Calculated properties

We ran DFT (LDA) on the Li-Nb-Co-Al compound LiNbCoAl (space group F-43m, cubic) (-2.4% uniaxial strain along [110]) and found that its atomic volume is 12.3 Å³/atom.